Simulation summary

Task: estimate the PBE result for WN (tungsten mononitride) [No. 186].
Answer: lattice constant a 2.916 Å, lattice constant c 6.444 Å, density 13.85 g/cm³ and mean distance to the nearest neighbour 2.002 Å
In the lab, WN (phase not stated) shows a density of 15.94 g/cm³.